Simulation summary

* SrLa2Sb5Se4S8 (P1), (100) surface: r²SCAN (remark: on the S side of (100), with the saddle 0.09 eV below the gas) barrier to splitting gaseous H2O in r2SCAN 0.00 eV